Calculated properties

zinc blende SiGe (No. 216), pair made of substitutional B on the Ge site and an O interstitial, an ordered alloy, charge -1, Cs symmetry, local vibrational mode: the 2nd highest of 11 by PBEsol at r2SCAN's lattice -> harmonic wavenumber (64-site cell, one k-point) 750 cm-1
diamond-cubic germanium (No. 227), substitutional Te atom, charge-neutral by DFT (PBEsol) (remark: from a small supercell, whose images affect the defect strongly) -> distance from Te to Ge (the 4 nearest Ge) 2.72 Å
substitutional H on an O site in amorphous indium tin oxide (In/Sn = 9/1), site-averaged by HISS + transition-state theory with r2SCAN prefactors (remark: a learned potential made the glass; not checked against measurements; in r2SCAN it would probably ionise first at most sites) -> log10 of the lowest-barrier hop's rate per second (charge +1, from H on metal to a hydroxyl, at 100 °C) -7.4, log10 of the lowest-barrier hop's rate per second (charge +1, from H on metal to a hydroxyl, at 250 °C) -1.6, log10 of the lowest-barrier hop's rate per second (charge +1, from H on metal to a hydroxyl, at 400 °C) 1.7
C (Fd-3m), Si on C's site next to interstitial C, charge +1, spin 1/2, about Cs symmetry, nucleus: Si with 4 C at 1.74 to 1.78 Å, part of the defect, 2.33 Å from the atom with the most spin by PBEsol on HSE06 geometries (remark: the isotropic part lacks core polarization) -> isotropic ²⁹Si hyperfine coupling a -11.2 MHz, axial ²⁹Si hyperfine coupling b (A∥ = a + 2b) -0.88 MHz
rearranged form of amorphous Si3N4 with F and NH, after adsorbing 0.9 HF per nm², removal of one surface atom as NH3(g), 1.16 nm² cell by HSE06//r2SCAN+rVV10 (remark: not checked against measurements; a rebuilt layer, which a real surface needn't reach; an upper bound; one patch of a glass that a learned potential made) -> removal energy (at the easiest site found, with any ligands taken from the surface) 4.76 eV
amorphous InZnO_x (In/Zn = 2/1), In atom (neighbours O at 2.03, 2.08, 2.14 and 2.51 Å; H at 1.78 Å; nearest metal Zn at 2.94 Å; 1.78 Å from the defect) at an O vacancy holding one H (charge +1; as H on metal; the missing O was bonded to 3 In; nearest metals In at 2.0 Å, In at 2.3 Å, In at 3.4 Å, In at 3.6 Å and In at 3.8 Å) by LAK on r2SCAN geometries (remark: such values missed their lab check, which had only other elements; a learned potential made the glass) -> quadrupole coupling C_Q of ¹¹⁵In -207 MHz, field-gradient asymmetry η 0.57
α-quartz silicon dioxide, pair made of substitutional C on the Si site and an O monovacancy, spin-polarized, total moment 0 μB at charge state 0 and 1 μB at charge state -1, not the lowest-energy structure but a metastable one at charge state 0 by r2SCAN meta-GGA (remark: it has rearranged away from the named sites; such values missed their lab check) -> emission width at 0 K (hole capture at charge -1) 0.66 eV
adsorbate-free Mo (110) facet, I atom (bonded to Ti, and to 2 Mo of the surface; one of 2 alike) of intact adsorbed TiI4, coverage 0.89 × 10¹⁴ cm⁻² by r2SCAN ΔSCF on r2SCAN+rVV10 geometries (remark: its lab check passed, but had no case like this; partly dissociated, with a bond stretched by over 18%; at best metastable, as a reacted form is lower) -> core-level I 3d5/2 binding energy (from the Fermi level, calibrated to one measured line) 620.22 eV
T-phase (P4mm) PbTiO$_3$ (001) layer between two grounded Au (001) contacts, 17 cation planes (PbO termination), fcc Au in-plane strained to match the film, abrupt single-domain, layers numbered from the interface P points away from by r2SCAN+rVV10 (remark: not checked against measurements; the electrode is strained by up to 5.7%) -> mean cation Bader charge in cation plane 13 1.43 e, mean cation Bader charge in cation plane 14 2.32 e, mean cation Bader charge in cation plane 15 1.43 e, mean cation Bader charge in cation plane 16 2.31 e, mean cation Bader charge in cation plane 17 1.24 e
amorphous GaZnO_x (Ga/Zn = 1/5), O atom (bonded to 4 Zn; 3.84 Å from the defect) at interstitial H (charge +1; as a hydroxyl; nearest metals Zn at 2.4 Å, Zn at 2.4 Å, Zn at 2.5 Å, Zn at 2.5 Å and Zn at 2.7 Å) by HSE06 on r2SCAN geometries (remark: such values missed their lab check; a learned potential made the glass) -> quadrupole coupling C_Q of ¹⁷O 1.42 MHz
MoBr$_3$* → MoBr$_2$* + Br* on the Si-terminated Mo$_5$Si$_3$(110) surface by harmonic transition-state theory on optB88-vdW//rev-vdW-DF2 (remark: the same calculation in rev-vdW-DF2 missed its lab check on barriers) -> log10 of the forward rate constant in s⁻¹ (200 °C) 7.0, log10 of the forward rate constant in s⁻¹ (300 °C) 7.9, log10 of the forward rate constant in s⁻¹ (400 °C) 8.6, log10 of the backward rate constant in s⁻¹ (300 °C, per site at unit coverages) 5.4
free-standing (001) slab of monoclinic (P21/c) Hf$_{0.5}$Zr$_{0.5}$O$_2$ with 6 cation layers, Hf/Zr alternating planes, 2×1 cell, bare surfaces, 2 Sc_Hf and 1 V_O per 53 Å² cell, dopants in the subsurface cation layer of the face whose vacuum level was lower before doping by r2SCAN+rVV10 (remark: this method missed its lab check) -> segregation energy from the film's middle (negative if favorable) -0.083 eV per Sc
amorphous GaZnO_x (Ga/Zn = 5/1), Zn atom (bonded to 4 O; 3.61 Å from the defect) at interstitial H (charge -1; as H on metal; nearest metals Ga at 1.6 Å, Ga at 1.6 Å, Ga at 2.9 Å, Ga at 3.0 Å and Ga at 3.3 Å) by HSE06 on r2SCAN geometries (remark: such values missed their lab check; a learned potential made the glass; usually not the lowest form at this charge) -> quadrupole coupling C_Q of ⁶⁷Zn 26.4 MHz
a-HfO$_2$ on a-Al$_2$O$_3$, O atom (bonded to 3 Al at 1.72 to 1.83 Å; 2.3 Å from the defect's centre; 2.6 Å into the amorphous Al2O3 from the interface) at an O vacancy (charge 0; 4.2 Å into the amorphous Al2O3 from the interface) in a stack by HSE06 ΔSCF (remark: atoms' shifts narrowly missed their lab check; one small model of the interface) -> core-level O 1s binding-energy shift (relative to the same atom without the defect) 0.02 eV
the reaction Ta(CH3)(NH3)Cl2* → Ta(CH3)(NH2)Cl2* + H* on N-terminated ε-TaN(10-11) by r2SCAN+rVV10//rev-vdW-DF2 (remark: this method puts whole depositions too far uphill) -> reaction energy (each species adsorbed separately) -1.34 eV
cubic iridium (No. 225), randomly placed Cl atoms on Ir sites, N$_{defects}$/N$_{sites}$ = 2.9/100 by r2SCAN on PBEsol geometries -> density of states at the Fermi level 0.86 states/(eV atom)
pristine RuAl(110), C atom (bonded to H and 2 C, and to Ru of the surface; one of 3 alike) of intact adsorbed Pt(MeCp)Me3, coverage 1.00 × 10¹⁴ cm⁻² by r2SCAN ΔSCF on r2SCAN+rVV10 geometries (remark: its lab check passed, but had no case like this; partly dissociated, with a bond stretched by over 18%; at best metastable, as a reacted form is lower) -> core-level C 1s binding energy (from the Fermi level, calibrated to one measured line) 283.81 eV
4H-SiC:N (P63mc, 0.781% of Si sites, [N] = 3.8×10²⁰ cm⁻³), dopants: neutral and periodic, site: quasi-cubic, neighbors: 4 C, lattice: undoped r2SCAN, site symmetry: m, SOC: off by TASK on r2SCAN geometries (remark: not checked against measurements; another form is close in energy, and other methods may prefer it) -> shift on doping of the lowest level into which the valence band edge splits (minority spin) -0.080 eV, spectral weight of the lowest level into which the valence band edge splits (minority spin) 22 %, shift on doping of the second-lowest level into which the valence band edge splits (minority spin) -0.039 eV, spectral weight of the second-lowest level into which the valence band edge splits (minority spin) 11 %, shift on doping of the third-lowest level into which the valence band edge splits (minority spin) 0.008 eV, spectral weight of the third-lowest level into which the valence band edge splits (minority spin) 49 %
zircon-type hafnium orthosilicate, pair made of substitutional F on the O site and substitutional N on the O site, q = -1, S = 1/2, approximate Cs symmetry by HSE06 hybrid DFT (remark: this charge is never the stable one) -> net spin on all the F atoms 0.00 electrons, net spin on all the Hf atoms 0.06 electrons, net spin on all the N atoms 0.07 electrons, net spin on all the O atoms 0.34 electrons, net spin on all the Si atoms 0.54 electrons
a-SiO$_2$ on a-InGaZnO$_4$, O atom (bonded to 2 Ga at 1.81 to 1.82 Å with an angle of 151°; 1.9 Å from the defect's centre; 3.9 Å into the amorphous InGaZnO4 from the interface) at a Ga vacancy with added 2 H (charge -1; 2.4 Å into the amorphous InGaZnO4 from the interface) in a stack by r2SCAN ΔSCF on HSE06 geometries (remark: atoms' shifts narrowly missed their lab check; one small model of the interface; includes a wider rearrangement of the stack; atoms move off their sites) -> core-level O 1s binding-energy shift (relative to the mean line inside the amorphous InGaZnO4 without the defect) -0.18 eV
Si(111), with one F on each top Si atom, after adsorbing 5.2 F per nm², removal of one surface atom as SiF3(g), 1.15 nm² cell by rev-vdW-DF2//r2SCAN+rVV10 (remark: not checked against measurements; a rebuilt layer, which a real surface needn't reach; an upper bound) -> removal energy (at the easiest site found, with any ligands taken from the surface) 3.10 eV
bare CoSi2(111), ending in a Si-Co-Si trilayer, F atom (bonded to Mo; 3.7 Å above the adsorbate-free surface's top heavy atom; one of 2 alike) of intact adsorbed MoF6, coverage 0.91 per nm² by r2SCAN ΔSCF on r2SCAN+rVV10 geometries (remark: not checked against measurements; partly dissociated, with a bond stretched by over 18%; at best metastable, as a reacted form is lower) -> core-level F 1s binding-energy shift (relative to F bonded to Mo in gaseous MoF6, after adding the adsorbate-free surface's work function) -4.49 eV, initial-state part of the F 1s shift (relative to F bonded to Mo in gaseous MoF6, after adding the adsorbate-free surface's work function) -1.64 eV, final-state (screening) part of the F 1s shift (relative to F bonded to Mo in gaseous MoF6, after adding the adsorbate-free surface's work function) -2.85 eV
Si dangling bond (backed by two C and one O) with added H near the interface of SiO2 on 3C-SiC(001), 0.8 Å into the 3C-SiC from interface 2 by r2SCAN meta-GGA (remark: one site in one model; shallow levels aren't counted; a lower structure may be missing) -> stable charge across the gap of 3C-SiC 0.00 e
reaction Al(Me-amd)Cl* → Al(Me-amd)* + Cl* on Al/Cu-terminated θ-CuAl2(101), Me-amd: N,N'-dimethylacetamidinate by optB88-vdW//rev-vdW-DF2 (remark: the same calculation in rev-vdW-DF2 missed its lab check) -> activation barrier from the adsorbed reactant 0.38 eV
Au(111) (clean surface), ordered monolayer of the phosphonic acid C11H25O4P (R-PO(OH)2 → RPO3H* + ½ H2, R = 11-hydroxyundecyl), 1-molecule cell, 4.58 molecules/nm² by r2SCAN+rVV10 on rev-vdW-DF2 geometries (remark: not checked against measurements; without the herringbone reconstruction) -> reaction energy per molecule (from the uncoated surface and the gas, negative if favourable) -1.58 eV, work function of the uncoated surface 5.25 eV
substitutionally Al-doped MgZnO$_2$ (Pmc21, 6.25% of Mg sites, 1.3×10²¹ cm⁻³), ordered alloy, periodically repeated neutral dopants, lattice constants fixed at the undoped r2SCAN values, no SOC by TASK on r2SCAN geometries (remark: not checked against measurements) -> shift of the valence band edge on doping (aligned at the host's cores) -0.046 eV, spectral weight kept by the valence band edge 94 %, share of the valence band edge on Al 0.1 %, shift of the conduction band edge on doping (aligned at the host's cores) -0.169 eV, spectral weight kept by the conduction band edge 99 %, share of the conduction band edge on Al 1.1 %
interstitial H in amorphous In2O3 (in cells of 150 atoms), 150-atom model no. 3 by r2SCAN + transition-state theory (remark: a learned potential made the glass; the activation energy is too high, to judge by measurements on In-Ga-Zn oxides) -> log10 of the defect's diffusivity in cm²/s (charge +1, at 100 °C) -17.9, log10 of the defect's diffusivity in cm²/s (charge +1, at 200 °C) -14.7, log10 of the defect's diffusivity in cm²/s (charge +1, at 300 °C) -12.6, log10 of the defect's diffusivity in cm²/s (charge +1, at 400 °C) -11.1
tetragonal Nb$_4$N$_3$ (No. 139), vacancy-mediated migration of Zr, substituting for Nb, as a complex with a vacant Nb site by optB86b-vdW on r2SCAN geometries (remark: not checked against measurements; activation energies built on it missed their lab check) -> migration barrier (within the (001) plane) 3.86 eV, upper bound on the migration barrier (in all three dimensions) 4.43 eV, top of the highest hop in which the guest moves (above the lowest guest-vacancy pair) 2.87 eV
amorphous In-Ga-Zn-O (In:Ga:Zn = 1:3:2), Ga atom (bonded to 4 O at 1.87 to 1.92 Å), pristine, quenched model 8 by r2SCAN with semicore states (remark: such values missed their lab check; a learned potential made the glass) -> quadrupole coupling C_Q of ⁷¹Ga 43.7 MHz
amorphous In-Ga oxide (In:Ga = 2:1), O atom (neighbours In at 2.05 Å (which has 6 O), In at 2.08 Å (6 O), In at 2.15 Å (6 O)), defect-free, quenched sample 6, 1 eV broadening, energy scale calibrated to ZnO's measured peak by LAK with a full core hole on r2SCAN geometries (remark: such values missed their lab check; a learned potential made the glass) -> onset of the O K-edge absorption (where the cross-section reaches 0.25 Mb) 531.54 eV, centroid of the O K-edge absorption (over 528 to 548 eV) 538.18 eV, peak energy of the O K-edge absorption (1st of 3 peaks) 533.5 eV, peak energy of the O K-edge absorption (2nd of 3 peaks) 536.4 eV, peak energy of the O K-edge absorption (3rd of 3 peaks) 538.3 eV
amorphous InZnO_x (In/Zn = 5/1), O atom (bonded to 3 In and 1 Zn; to 2 In and 2 Zn without the defect; 3.41 Å from the defect) at interstitial H (charge -1; as a hydroxyl; nearest metals Zn at 2.3 Å, Zn at 2.6 Å, In at 2.7 Å, In at 2.7 Å and In at 3.0 Å) by r2SCAN meta-GGA (remark: such values missed their lab check; a learned potential made the glass; it may ionize in a larger cell; metals trap two of the electrons, and in HSE06 such forms are almost never as stable as charge +1; includes a lasting rearrangement of the glass) -> quadrupole coupling C_Q of ¹⁷O 3.54 MHz, field-gradient asymmetry η 0.43
α-aluminum oxide, substitutional N on the O site, spin magnetic moments of 0 and 1 μB in charge states +3 and +2, respectively by HISS + one-dimensional multiphonon theory with HSE06 coupling (remark: it has rearranged away from the named sites; a lower electronic state was found; from an extrapolated curve; other routes probably dominate; such values missed their lab check badly, and real capture can be far faster) -> direct multiphonon capture cross-section at 300 K (electron capture at charge +3) 9.3e-16 cm²